Computed values

According to HSE06, Mg2InAsN4 (space group Pmn21) has a formation enthalpy of -0.40 eV/atom.
According to PBE0, SrMgHf7O16 (space group P1) has a formation enthalpy of -3.49 eV/atom.
According to r2SCAN, ScV2O4 (space group I41/amd) has a formation enthalpy of -2.95 eV/atom.
According to r2SCAN, Zr5NiGe3 (space group P63/mcm) has a formation enthalpy of -0.76 eV/atom.
At the HSE06 level, SmCuS2 (space group P3m1) shows a formation enthalpy of -1.56 eV/atom.
According to PBEsol, NaPt3B (space group P6/mmm) has a formation enthalpy of -0.42 eV/atom.
At the r2SCAN+rVV10 level, olivine-type LiMgAsO4 shows a formation enthalpy of -2.23 eV/atom.
At the r2SCAN+U level, Fe5O7 (space group Cm) shows a formation enthalpy of -1.54 eV/atom.